According to r²SCAN, InLi₃ (I4/mmm) has a bulk elastic modulus of 26 GPa.
According to PBEsol, H₄MnSb₃NS₆ (R3) has a bulk elastic modulus of 22 GPa.
According to MACE-MPA-0 (machine-learned potential), Ga₂In₃As₃Sb₂ (Imm2) has a bulk elastic modulus of 48 GPa.
According to PBEsol, Sn₇Nb₁₀ (P-31m) has a bulk elastic modulus of 159 GPa.